Computed values

bare iridium (111) substrate, band of the Hf-N stretch of N bonded to two C, Hf and Ir (mixed with the skeletal bend at N bonded to two C, Hf and Ir; one mode per cell) at the reacting site after the step Hf(NMe2)4 → Hf(NMe2)3* + NMe2*, cell area 1.0 nm²
functional: r2SCAN+rVV10
remark: the product may have lower forms
mean length of the stretching bonds: 2.128 Å
Cartesian force constant between the bond's two atoms (along the bond): 12.0 eV/Å²
share of the named motion in the band: 31 %